First-principles data

3C-SiC in F-43m, Cu substitutional on Si, N↑ − N↓ equivalent to 2 μB at q = -1 and 1 μB at q = -2 by HSE06 hybrid DFT (remark: the spin is unsure) -> mass-weighted structural difference ΔQ = (Σ mi ΔR_i²)^½ between charge states -1 and -2 0.88 amu^½ Å, largest single-atom relaxation between charge states -1 and -2 0.06 Å
alpha-quartz SiO2 in P3_221, pair made of a missing O atom and a Ge substitutional on Si, N↑ − N↓ equivalent to 0 μB at q = +2 and 1 μB at q = +1 by r2SCAN meta-GGA (remark: one charge is never the lowest (negative U); an unsure charge correction) -> mass-weighted structural difference ΔQ = (Σ mi ΔR_i²)^½ between charge states +2 and +1 7.00 amu^½ Å, largest single-atom relaxation between charge states +2 and +1 0.78 Å